formula	system	functional	Nb-C distance (bond that the reaction breaks) [Å]	Nb-C Mayer bond order (bond that the reaction breaks)	Zn-C distance (bond that the reaction breaks) [Å]	Zn-C Mayer bond order (bond that the reaction breaks)	Nb-C distance (bond that the reaction forms) [Å]	Nb-C Mayer bond order (bond that the reaction forms)
post-reactive complex for Nb(CH₃)₃Cl₂ + Zn(C₂H₅)₂ → Nb(C₂H₅)(CH₃)₂Cl₂ + Zn(C₂H₅)(CH₃) (ligand exchange, gas phase)	singlet	ωB97X-D3(BJ)	4.08	0.00	3.30	0.03	2.13	1.07